Calculated properties

Substitutional silicon on the lanthanum site paired with an interstitial hydrogen atom in hexagonal La2O3 (P-3m1, trigonal) (+2 charge state, slightly distorted from Cs to C1 symmetry) was studied in RPBE at r2SCAN's lattice (remark: may depend on the cell's size and k-points), where its d(H–O) at the defect equals 0.981 Å, its H···A distance (A = nearest acceptor faced by the defect H, here O) equals 2.076 Å and its mean Si–O distance (defect Si to 4 O neighbours) equals 1.667 Å.